CsKSeF6 (space group P312), neutral H interstitial, 27-atom cell, from the pure elements
functional: DFT (PBEsol)
defect formation energy: 2.31 eV

Fe3As (space group P63/mmc)
functional: DFT-LDA
near-Fermi-level density of states (DOS, window half-width ≈ 0.2 eV): 0.983 states/eV per atom
spin polarisation near the Fermi level: -17.59 %
maximum atom-resolved spin moment: 2.302 Bohr magnetons

Fe2CoNi3 (space group Cmmm), (010) surface, 20.9 Å film
functional: EAM (force field)
surface energy: 1.78 J/m^2

Co2PtNi2Al5 (space group P4mm), neutral Pt-on-Co antisite (site 2 of 2), 40-atom cell, from the pure elements
functional: r2SCAN meta-GGA
defect formation energy: -1.22 eV

hexagonal CoAl6Ge2 (10-10) surface (space group P-62m), film thickness 23.0 Å
functional: SOGGA
work function: 3.98 eV

orthorhombic Ti5Pt3 (space group Cmmm), point defect V_{Pt}^{0} (next to 4 Pt and 8 Ti), 32-atom cell, Pt-rich growth conditions
functional: r2SCAN+SOC
remark: doubtful: it includes the strain energy of another functional's geometry
defect formation energy: 3.33 eV

rhombohedral Hf3ZrC2N2 (space group R3m)
functional: r2SCAN+SOC
remark: doubtful: it includes the strain energy of another functional's geometry
formation enthalpy: -1.58 eV atom⁻¹

tetragonal ScPd4Au3 (100) surface (space group I4/mmm), film thickness 8.2 Å
functional: HSE06 hybrid DFT
work function: 4.68 eV

monoclinic InAu2SnBi (space group C2/m)
functional: DFT (PBEsol)
near-Fermi-level density of states (DOS, window half-width ≈ 0.2 eV): 0.407 states/eV per atom

RbNaPb2As2 (space group Cm)
functional: r2SCAN meta-GGA
bulk modulus B: 24 GPa

tetragonal HfZrCSi (space group P4/mmm)
functional: r2SCAN meta-GGA
cell length a: 3.558 Å
unit-cell parameter c: 5.077 Å
density: 8.004 g/cm3
mean nearest-neighbour (NN) spacing: 2.516 Å
separation of the closest pair of atoms: 2.516 Å

InSeO3F (space group P-1), (001) surface, 19.6 Å film
functional: vdW-DF3-opt1
remark: doubtful: it includes the strain energy of another functional's geometry
surface energy: 0.43 J/m^2

tetragonal TiNbCN (space group I4_1md)
functional: SevenNet-0 (machine-learned potential)
volume per atom: 10.6 Å³ per atom

trigonal CaMg2AsSb (11-20) surface (space group P3m1), film thickness 13.5 Å
functional: HSEsol
ionisation energy: 4.69 eV

monoclinic Hf4O2N3 (space group Cm)
functional: r2SCAN meta-GGA
near-Fermi-level density of states (DOS, window half-width ≈ 0.4 eV): 0.212 states/eV per atom
E_mix (ref. Hf4O5 and Hf4N5, both I4/m): -132.2 meV/atom

cubic NaRhF6 (001) surface (space group Fm-3m), film thickness 4.2 Å
functional: r2SCAN+rVV10
maximum atom-resolved spin moment: 1.107 Bohr magnetons

cubic RhAsS (001) surface (space group P2_13), film thickness 11.5 Å
functional: sX-LDA
calculated minimum direct energy gap: 0.697 eV

tetragonal SrCaCu4O4 (space group I-4m2)
functional: r2SCAN meta-GGA
volume per atom: 13.9 Å³ per atom

tetragonal Ca2AuGa (space group P4/mmm), point defect V_{Ga}^{0}, supercell of 32 atoms
functional: revTPSS
near-Fermi-level density of states (DOS, window half-width ≈ 0.4 eV): 0.585 states/eV per atom

FrNa2Bi (space group Pmmn), (010) surface, 7.6 Å film
functional: DFT (PBEsol)
surface energy: 0.25 J/m^2

NiAu4Zn3 (space group P4/mmm), (110) surface, 8.8 Å film
functional: r2SCAN meta-GGA
surface energy: 0.96 J/m^2

SrAgCu (space group P-6m2), (11-20) surface, 8.9 Å film
functional: HSE06 hybrid DFT
calculated band gap: 0.00 eV

CuNb2O6, (100) thin film, thickness: approx. 11 Å, indexing: ordered cell
functional: DFT (PBEsol)
remark: not the ground state
maximum atom-resolved spin moment: 0.592 Bohr magnetons

orthorhombic CdP2 (space group Pna2_1), point defect Ga_{P} (site 2 of 2), site fraction 1/16
functional: r2SCAN0
calculated largest gap near EF: 1.688 eV
calculated electronic gap between occupied and empty levels: 1.688 eV
experiment: undoped CdP2 (phase not stated): band gap 2.02 eV